HSE06 gives V_O + H near the interface of a-SiO2 on a-InGaZnO4 (model 2) (3.4 Å deep in a-InGaZnO4, measured from interface 2) (remark: one site in one model; a metastable level; the glass itself may hold the carrier; the passivant doesn't stay bonded at the defect; includes a wider rearrangement of the stack; its depth differs with its charge; this method missed its lab check) a trap energy E_T − E_V for the +3/+2 transition, with respect to the a-InGaZnO4 valence band of 2.55 eV.